Computed values

AlLa₂NiO₆ (P4/mmm, #123) was studied in MACE-MPA-0 (machine-learned potential), where its volume per atom equals 11.4 Å³/atom.
CaF₄Mg (Cmc2₁, #36) (16 GPa) was studied in DFT (PBE), where its d_max from Mg to its first coordination shell equals 1.956 angstrom and its volume strain ε_V equals -15.77 %.
Within PET-OMat-S (machine-learned potential), CdPbSeTe (R3m, #160) (6 GPa) (remark: without LO-TO splitting) is found to have an ω_max(Γ) of 157 cm^-1.
F₆KMg₂Rb (P4/mmm, #123) (biaxially strained by -0.8% in the (001) plane) was studied in PET-OMat-S (machine-learned potential), where its volume per atom equals 13.6 Å³/atom.
Within DFT (PBE), C₃Hf₂NZr₂ (R-3m, #166) (biaxially strained by +1.2% in the (0001) plane) is found to have a N(E) within ~0.2 eV of E_F of 0.168 states/eV per atom, a strain energy per atom of 5.806 meV per atom and a mean in-plane stress σ_∥ (positive = tensile) of 6.073 GPa.
Within DFT (PBEsol), HfNb₂O₈Zr (Pmm2, #25) is found to have a D_calc of 7.607 g cm⁻³, an average nearest-neighbor distance of 2.051 angstrom, an a-axis lattice constant of 3.547 angstrom, a unit-cell edge length b of 3.547 angstrom, a lattice constant c of 10.12 angstrom and a ⟨d_NN⟩ (Nb site, 4-fold coordination) of 2.040 angstrom.
O₈SiZr₃ (P-43m, #215) (uniaxially strained by +3.6% along [110]) was studied in PET-OMat-S+D3(BJ) (machine-learned potential), where its volume per atom equals 10.8 Å³/atom.
ordered Hf₀.₅Zr₀.₅N (P4/mmm, #123) (ε = +2% along [100], all other strain components zero) was studied in rev-vdW-DF2, where its N(E) within ~0.2 eV of E_F equals 0.316 states/eV per atom, its mean Fermi velocity ⟨v_F⟩ equals 9.935 10⁵ m/s, its strain energy per atom equals 6.615 meV per atom and its tension-positive uniaxial stress equals 8.640 GPa.